1. α-cristobalite SiO2(101) with 4.9 single silanols per nm², reaction Ta-O-H* + AlMe3 → Ta-O-AlMe2* + CH4 (next cycle's ligand exchange; following O-H* + TaCl5 → O-TaCl4* + HCl and then O-TaCl4* + H2O → O-TaCl3(OH)* + HCl and then O-TaCl3(OH)* + H2O → O-TaCl2(OH)2* + HCl and then O-TaCl2(OH)2* + H2O → O-TaCl(OH)3* + HCl and then O-TaCl(OH)3* + H2O → O-Ta(OH)4* + HCl; the grafted Ta is bonded to one O and one OH of the surface), 1.63 nm² cell: r2SCAN+rVV10 (remark: this method missed its lab check on barriers) Ea (from the adsorbed state) 0.79 eV, transition state energy ETS referenced to the non-interacting reactants -0.78 eV, backward activation energy from the adsorbed product complex 2.04 eV